DFT results

PET-OMat-S (machine-learned potential) predicts that ordered Zn0.25Hg0.75Te0.25Se0.75 (space group Cm, no. 8) has a frequency of the lowest Γ-point optical mode (negative values denote imaginary frequencies) of 22.81 1/cm.

DFT-PBEsol gives BaSrCaRuO6 (space group I-4, no. 82) a magnetic moment per atom of 0.20 μB per atom.

DFT-PBEsol predicts that Sc2Se (space group P-3m1) has a formation energy per atom of -1.06 eV per atom.

SCAN gives SrPd2Al (space group P63/mmc) an atomic volume of 21.7 Å³/atom.